Formula & Symmetry & Case & Theory & Remark & Result \\
\hline
TiTaSiGe & Pmmm, no. 47 & - & GGA-PBEsol & doubtful: it includes the strain energy of another functional's geometry & heat of formation -0.40 eV/atom \\
TaWS$_{3}$Te & P3m1, no. 156 & - & PBE+D3(BJ) & - & density of electronic states g(E) within roughly 0.2 eV on either side of the Fermi level 0.529 states/eV per atom \\
MoSiC2 & R3m & - & PET-OMat-S (machine-learned potential) & - & heat of formation 0.25 eV/atom \\
trigonal Te & P3121 & -1.5% biaxial strain in the (11-20) plane & LDA & - & strain energy 4.177 meV/atom; mean biaxial stress (tension positive) -1.447 GPa \\